Computed values

InGaZnO4 with an amorphous structure, metal with a share of the trapped electrons at an O vacancy (charge 0) by HSE06 on r2SCAN geometries (remark: such values missed their lab check, which had only other elements; a learned potential made the glass; some sites may ionize in a larger cell; some sites include a lasting rearrangement of the glass) → mean magnitude of the ¹¹⁵In quadrupolar coupling constant C_Q over 50 sites where that atom is In 264 MHz, smallest absolute ¹¹⁵In quadrupole coupling constant C_Q among 50 sites where the atom is In 78 MHz, maximum magnitude of the ¹¹⁵In quadrupolar coupling constant C_Q over 50 In sites 612 MHz, 1σ scatter of absolute ¹¹⁵In C_Q values over 50 sites occupied by In 104 MHz, unsigned ¹¹⁵In QCC (C_Q), avg. of the 12 sites with In–O CN of 3 308 MHz, unsigned ¹¹⁵In QCC (C_Q), avg. of the 29 sites with In–O CN of 4 246 MHz
amorphous In-Ga-Zn-O (In:Ga:Zn = 5:1:3), metal with a share of the trapped electrons at interstitial H (charge -1; with two electrons trapped on metals) by DFT-r2SCAN (remark: such values missed their lab check, which had only other elements; a learned potential made the glass; most sites may ionize in a larger cell; some sites aren't minima in HSE06; most sites include a lasting rearrangement of the glass; most sites are probably less stable than at charge +1) → unsigned ¹¹⁵In QCC (C_Q), avg. of the 5 sites with In–O CN of 5 208 MHz